DFT results

| formula | space group | theory | result |
|---|---|---|---|
| tetragonal Pd9Ga2Sb | #123 | DFT (r2SCAN) | plasma frequency 3.31 eV; rms Fermi velocity 3.03 ×10⁵ m/s; resistivity times mean free path 15.7 ×10⁻¹⁶ Ω m²; lowest plasma frequency 3.17 eV; highest plasma frequency 3.37 eV; resistivity times mean free path along best axis 15.7 ×10⁻¹⁶ Ω m² |
| orthorhombic Hf3Cu6Ga5 | #71 | DFT (r2SCAN) | plasma frequency 3.50 eV; rms Fermi velocity 4.37 ×10⁵ m/s; resistivity times mean free path 19.0 ×10⁻¹⁶ Ω m²; lowest plasma frequency 2.99 eV; highest plasma frequency 4.02 eV; resistivity times mean free path along best axis 15.2 ×10⁻¹⁶ Ω m² |
| monoclinic PdCu4Au | #11 | DFT (r2SCAN) | plasma frequency 6.50 eV; rms Fermi velocity 8.82 ×10⁵ m/s; resistivity times mean free path 10.6 ×10⁻¹⁶ Ω m²; lowest plasma frequency 6.22 eV; highest plasma frequency 6.85 eV; resistivity times mean free path along best axis 9.83 ×10⁻¹⁶ Ω m² |
| tetragonal ZrNiIrZn | #119 | DFT (r2SCAN) | plasma frequency 4.69 eV; rms Fermi velocity 6.34 ×10⁵ m/s; resistivity times mean free path 14.3 ×10⁻¹⁶ Ω m²; lowest plasma frequency 2.50 eV; highest plasma frequency 7.31 eV; resistivity times mean free path along best axis 5.91 ×10⁻¹⁶ Ω m² |
| Sr2Au3Al4Si | P-4m2 | DFT (r2SCAN) | plasma frequency 4.89 eV; rms Fermi velocity 6.70 ×10⁵ m/s; resistivity times mean free path 14.5 ×10⁻¹⁶ Ω m²; lowest plasma frequency 3.04 eV; highest plasma frequency 5.59 eV; resistivity times mean free path along best axis 11.2 ×10⁻¹⁶ Ω m² |
| monoclinic NaCePu2S4 | #10 | DFT (r2SCAN) | plasma frequency 0.92 eV; rms Fermi velocity 1.43 ×10⁵ m/s; resistivity times mean free path 90.7 ×10⁻¹⁶ Ω m²; lowest plasma frequency 0.49 eV; highest plasma frequency 1.20 eV; resistivity times mean free path along best axis 49.6 ×10⁻¹⁶ Ω m² |
| tetragonal LaZn4 | #139 | DFT (r2SCAN) | plasma frequency 5.08 eV; rms Fermi velocity 5.30 ×10⁵ m/s; resistivity times mean free path 11.1 ×10⁻¹⁶ Ω m²; lowest plasma frequency 4.59 eV; highest plasma frequency 5.31 eV; resistivity times mean free path along best axis 10.1 ×10⁻¹⁶ Ω m² |
| Zr3AsP2 | P63/mmc | DFT (r2SCAN) | plasma frequency 3.97 eV; rms Fermi velocity 5.00 ×10⁵ m/s; resistivity times mean free path 16.3 ×10⁻¹⁶ Ω m²; lowest plasma frequency 3.73 eV; highest plasma frequency 4.42 eV; resistivity times mean free path along best axis 13.4 ×10⁻¹⁶ Ω m² |
| rhombohedral BaMg4AgIn2 | #166 | DFT (r2SCAN) | plasma frequency 3.69 eV; rms Fermi velocity 6.57 ×10⁵ m/s; resistivity times mean free path 25.0 ×10⁻¹⁶ Ω m²; lowest plasma frequency 2.87 eV; highest plasma frequency 4.04 eV; resistivity times mean free path along best axis 21.3 ×10⁻¹⁶ Ω m² |
| tetragonal Ca2IrPd3Si4 | #115 | DFT (r2SCAN) | plasma frequency 4.76 eV; rms Fermi velocity 6.48 ×10⁵ m/s; resistivity times mean free path 14.5 ×10⁻¹⁶ Ω m²; lowest plasma frequency 3.06 eV; highest plasma frequency 5.42 eV; resistivity times mean free path along best axis 10.9 ×10⁻¹⁶ Ω m² |
| cubic Mg3Ni2Si | #227 | DFT (r2SCAN) | plasma frequency 4.32 eV; rms Fermi velocity 4.98 ×10⁵ m/s; resistivity times mean free path 13.8 ×10⁻¹⁶ Ω m² |
| Os3Be17 | Im-3 | DFT (r2SCAN) | plasma frequency 1.81 eV; rms Fermi velocity 2.95 ×10⁵ m/s; resistivity times mean free path 46.1 ×10⁻¹⁶ Ω m² |
| monoclinic Hf6RuIr5 | #10 | DFT (r2SCAN) | plasma frequency 3.75 eV; rms Fermi velocity 4.26 ×10⁵ m/s; resistivity times mean free path 16.5 ×10⁻¹⁶ Ω m²; lowest plasma frequency 3.13 eV; highest plasma frequency 4.45 eV; resistivity times mean free path along best axis 11.6 ×10⁻¹⁶ Ω m² |
| TmPd2Ge | Pnma | DFT (r2SCAN) | plasma frequency 2.45 eV; rms Fermi velocity 3.84 ×10⁵ m/s; resistivity times mean free path 33.6 ×10⁻¹⁶ Ω m²; lowest plasma frequency 2.11 eV; highest plasma frequency 2.98 eV; resistivity times mean free path along best axis 23.4 ×10⁻¹⁶ Ω m² |
| La6Rh2IrTe3 | C2/m | r2SCAN+rVV10 | plasma frequency 3.29 eV; rms Fermi velocity 4.51 ×10⁵ m/s; resistivity times mean free path 21.4 ×10⁻¹⁶ Ω m²; lowest plasma frequency 3.16 eV; highest plasma frequency 3.46 eV; resistivity times mean free path along best axis 18.7 ×10⁻¹⁶ Ω m² |
| orthorhombic ScMg2Ir2 | #65 | DFT (r2SCAN) | plasma frequency 5.07 eV; rms Fermi velocity 7.71 ×10⁵ m/s; resistivity times mean free path 15.9 ×10⁻¹⁶ Ω m²; lowest plasma frequency 4.46 eV; highest plasma frequency 6.11 eV; resistivity times mean free path along best axis 11.8 ×10⁻¹⁶ Ω m² |
| orthorhombic Sc2ZrN2 | #71 | DFT (r2SCAN) | plasma frequency 4.03 eV; rms Fermi velocity 4.14 ×10⁵ m/s; resistivity times mean free path 13.8 ×10⁻¹⁶ Ω m²; lowest plasma frequency 2.32 eV; highest plasma frequency 5.03 eV; resistivity times mean free path along best axis 9.88 ×10⁻¹⁶ Ω m² |
| orthorhombic GaSn4Te5 | #71 | r2SCAN+rVV10 | plasma frequency 3.88 eV; rms Fermi velocity 7.41 ×10⁵ m/s; resistivity times mean free path 26.0 ×10⁻¹⁶ Ω m²; lowest plasma frequency 3.83 eV; highest plasma frequency 3.93 eV; resistivity times mean free path along best axis 25.6 ×10⁻¹⁶ Ω m² |
| monoclinic Zr8Co2Ru | #12 | DFT (r2SCAN) | plasma frequency 2.30 eV; rms Fermi velocity 2.33 ×10⁵ m/s; resistivity times mean free path 24.2 ×10⁻¹⁶ Ω m²; lowest plasma frequency 1.83 eV; highest plasma frequency 2.70 eV; resistivity times mean free path along best axis 20.2 ×10⁻¹⁶ Ω m² |
| Sc2Nb3Ge4 | P21/c | DFT (r2SCAN) | plasma frequency 2.42 eV; rms Fermi velocity 3.03 ×10⁵ m/s; resistivity times mean free path 27.1 ×10⁻¹⁶ Ω m²; lowest plasma frequency 2.26 eV; highest plasma frequency 2.61 eV; resistivity times mean free path along best axis 23.3 ×10⁻¹⁶ Ω m² |
| tetragonal Rh2AuSi | #123 | DFT (r2SCAN) | plasma frequency 5.55 eV; rms Fermi velocity 5.75 ×10⁵ m/s; resistivity times mean free path 10.2 ×10⁻¹⁶ Ω m²; lowest plasma frequency 4.27 eV; highest plasma frequency 6.09 eV; resistivity times mean free path along best axis 8.47 ×10⁻¹⁶ Ω m² |
| tetragonal LaIrGeN | #129 | DFT (r2SCAN) | plasma frequency 3.44 eV; rms Fermi velocity 5.41 ×10⁵ m/s; resistivity times mean free path 23.0 ×10⁻¹⁶ Ω m²; lowest plasma frequency 3.36 eV; highest plasma frequency 3.48 eV; resistivity times mean free path along best axis 21.9 ×10⁻¹⁶ Ω m² |
| monoclinic Bi2MgRhO6 | #14 | DFT (r2SCAN) | plasma frequency 1.33 eV; rms Fermi velocity 2.00 ×10⁵ m/s; resistivity times mean free path 58.4 ×10⁻¹⁶ Ω m²; lowest plasma frequency 1.00 eV; highest plasma frequency 1.59 eV; resistivity times mean free path along best axis 41.5 ×10⁻¹⁶ Ω m² |
| tetragonal Sr2LaRh4Sb3 | #115 | DFT (r2SCAN) | plasma frequency 2.57 eV; rms Fermi velocity 3.66 ×10⁵ m/s; resistivity times mean free path 29.0 ×10⁻¹⁶ Ω m²; lowest plasma frequency 1.79 eV; highest plasma frequency 2.88 eV; resistivity times mean free path along best axis 23.3 ×10⁻¹⁶ Ω m² |
| tetragonal Sc4TaRh5 | #123 | DFT (r2SCAN) | plasma frequency 3.77 eV; rms Fermi velocity 4.19 ×10⁵ m/s; resistivity times mean free path 15.7 ×10⁻¹⁶ Ω m²; lowest plasma frequency 3.19 eV; highest plasma frequency 4.73 eV; resistivity times mean free path along best axis 11.0 ×10⁻¹⁶ Ω m² |
| tetragonal HfZr2Zn2 | #127 | DFT (r2SCAN) | plasma frequency 3.50 eV; rms Fermi velocity 2.72 ×10⁵ m/s; resistivity times mean free path 12.4 ×10⁻¹⁶ Ω m²; lowest plasma frequency 2.57 eV; highest plasma frequency 4.85 eV; resistivity times mean free path along best axis 6.94 ×10⁻¹⁶ Ω m² |
| tetragonal Cs8Au5At | #82 | DFT (r2SCAN) | plasma frequency 0.99 eV; rms Fermi velocity 1.47 ×10⁵ m/s; resistivity times mean free path 77.4 ×10⁻¹⁶ Ω m²; lowest plasma frequency 0.91 eV; highest plasma frequency 1.03 eV; resistivity times mean free path along best axis 72.8 ×10⁻¹⁶ Ω m² |
| monoclinic Sc6Sb2As3Te | #12 | DFT (r2SCAN) | plasma frequency 3.02 eV; rms Fermi velocity 5.80 ×10⁵ m/s; resistivity times mean free path 32.0 ×10⁻¹⁶ Ω m²; lowest plasma frequency 2.73 eV; highest plasma frequency 3.23 eV; resistivity times mean free path along best axis 28.1 ×10⁻¹⁶ Ω m² |
| monoclinic SrIrSn | #12 | DFT (r2SCAN) | plasma frequency 2.88 eV; rms Fermi velocity 4.99 ×10⁵ m/s; resistivity times mean free path 30.9 ×10⁻¹⁶ Ω m²; lowest plasma frequency 1.17 eV; highest plasma frequency 4.47 eV; resistivity times mean free path along best axis 13.5 ×10⁻¹⁶ Ω m² |
| rhombohedral Ag6HfF12 | #148 | DFT (r2SCAN) | plasma frequency 0.52 eV; rms Fermi velocity 0.55 ×10⁵ m/s; resistivity times mean free path 108 ×10⁻¹⁶ Ω m²; lowest plasma frequency 0.37 eV; highest plasma frequency 0.58 eV; resistivity times mean free path along best axis 89.0 ×10⁻¹⁶ Ω m² |
| orthorhombic Ti3C2N | #71 | DFT (r2SCAN) | plasma frequency 5.35 eV; rms Fermi velocity 6.59 ×10⁵ m/s; resistivity times mean free path 11.6 ×10⁻¹⁶ Ω m²; lowest plasma frequency 5.09 eV; highest plasma frequency 5.68 eV; resistivity times mean free path along best axis 10.7 ×10⁻¹⁶ Ω m² |
| tetragonal MgPd5Bi | #123 | DFT (r2SCAN) | plasma frequency 4.82 eV; rms Fermi velocity 6.65 ×10⁵ m/s; resistivity times mean free path 15.9 ×10⁻¹⁶ Ω m²; lowest plasma frequency 4.49 eV; highest plasma frequency 5.42 eV; resistivity times mean free path along best axis 14.2 ×10⁻¹⁶ Ω m² |